{"compound": "tetragonal Ca₃AuSn₂", "space_group": "P4/mmm, tetragonal", "system": "Mössbauer signal from 119Sn nuclei", "method": "DFT-r2SCAN", "isomer shift (IS) at the Sn site relative to CaSnO₃ or SnO₂ [mm/s]": 2.22, "nuclear quadrupole splitting of Sn [mm/s]": 1.78, "principal EFG component V_zz at the Sn site [×10²¹ V/m²]": -21.5, "asymmetry parameter η of the Sn EFG tensor": 0.00}
{"compound": "tetragonal ZrTiN₂", "space_group": "P4/mmm, tetragonal", "method": "DFT-r2SCAN", "shear modulus [GPa]": 172, "Young's modulus E [GPa]": 427, "Poisson ratio": 0.24, "ρ_calc [g/cc]": 6.35, "bulk modulus (K) [GPa]": 272, "A^U": 0.23}
{"compound": "orthorhombic VRh₆Ga₅", "space_group": "Cmmm, orthorhombic", "method": "DFT-r2SCAN", "worst-axis ρ_0λ [×10⁻¹⁶ Ω m²]": 24.2}
{"compound": "hexagonal YbCuBi", "space_group": "P6₃/mmc, hexagonal", "method": "DFT-r2SCAN", "band center ε_6s − E_F of occupied Bi states [eV]": -11.86, "n(Bi 6p) per atom summed over filled states": 3.8, "band center ε_6p − E_F of occupied Bi states [eV]": -3.34}
{"compound": "tetragonal BaNd₂Mn₂O₇", "space_group": "I4/mmm, tetragonal", "method": "r2SCAN+U", "shear modulus [GPa]": 78.4, "Young's modulus E [GPa]": 202, "Poisson ratio": 0.29, "ρ_calc [g/cc]": 6.85, "bulk modulus (K) [GPa]": 158, "A^U": 0.13}
{"compound": "tetragonal InCrBr₂F", "space_group": "P4/mmm, tetragonal", "method": "r2SCAN+U+rVV10", "V/N [Å³ per atom]": 23.3}
{"compound": "tetragonal Ni₅S₄", "space_group": "I4̄2m, tetragonal", "method": "DFT-r2SCAN", "daylight transmission at 10 nm thickness [%]": 41, "spectral width of the indefinite-permittivity range [eV]": 0.00, "average imaginary part of the interband relative permittivity (800–2500 nm)": 42}
{"compound": "monoclinic C₉H₁₀AgNO₂", "space_group": "P2₁, monoclinic", "method": "r2SCAN+rVV10", "⟨q_Bader⟩(Ag) [e]": 0.55, "⟨q_Bader⟩(C) [e]": 0.19, "⟨q_Bader⟩(O) [e]": -1.25, "⟨q_Bader⟩(N) [e]": -1.11, "⟨q_Bader⟩(H) [e]": 0.13}
{"compound": "Mg3MoN4", "space_group": "C2/m", "method": "DFT-r2SCAN", "n(Mo 4d) per atom summed over filled states": 3.8, "band center ε_4d − E_VBM of occupied Mo states [eV]": -4.16, "n(N 2p) per atom summed over filled states": 4.5, "band center ε_2p − E_VBM of occupied N states [eV]": -2.58}
{"compound": "hexagonal LaNbSi₃", "space_group": "P6₃/mmc, hexagonal", "method": "DFT-r2SCAN", "principal EFG component V_zz at the La site [×10²¹ V/m²]": 0.97, "asymmetry parameter η of the La EFG tensor": 0.00, "magnitude of e²qQ/h at the La site [MHz]": 4.81, "highest La NQR frequency [MHz]": 1.03, "principal EFG component V_zz at the Nb site [×10²¹ V/m²]": -5.51, "asymmetry parameter η of the Nb EFG tensor": 0.00}
{"compound": "SrRuGa2", "space_group": "R-3m", "system": "99Ru Mössbauer spectrum", "method": "DFT-r2SCAN", "chemical isomer shift of Ru relative to ruthenium metal [mm/s]": -0.35, "quadrupolar coupling constant at the Ru nucleus [mm/s]": 0.18, "principal EFG component V_zz at the Ru site [×10²¹ V/m²]": 2.39, "asymmetry parameter η of the Ru EFG tensor": 0.00}
{"compound": "tetragonal CmVO₄", "space_group": "I4₁/amd, tetragonal", "method": "DFT-r2SCAN", "calculated band gap [eV]": 2.69}